DFT results

At the HSE06 with spin–orbit coupling level, mobile electrons in Ba3Ge6O9N4 [P3, #143] shows a Seebeck coefficient at 300 K (doping 1e+18 per cm³) of -373 μV/K, a Seebeck coefficient at 300 K (doping 1e+19 per cm³) of -186 μV/K and a Seebeck coefficient at 300 K (doping 1e+20 per cm³) of -56 μV/K.